Computed values

| Compound | Space group | Functional | Remark | E_form [eV/atom] |
|---|---|---|---|---|
| trigonal Ti₆N | #162 | PET-OMat-S (machine-learned potential) | - | -0.6 |
| orthorhombic HfTaV₂Ge₂ | #63 | GGA-PBEsol | - | -0.5 |
| orthorhombic TiNi₃Si₄ | #26 | TM | doubtful: it includes the strain energy of another functional's geometry | -0.6 |
| orthorhombic Mg₄BiSbP₂O₁₂ | #38 | r²SCAN | - | -2.6 |
| triclinic ZrS₂I₂ | #2 | LDA | doubtful: it includes the strain energy of another functional's geometry | -1.4 |
| Ti3Rh4Au | R-3m | r²SCAN | - | -0.8 |
| Nb6Cu7 | R-3m | HSE | doubtful: it includes the strain energy of another functional's geometry | 0.1 |
| monoclinic KAlTi₂O₆ | #15 | GGA-PBEsol | - | -2.9 |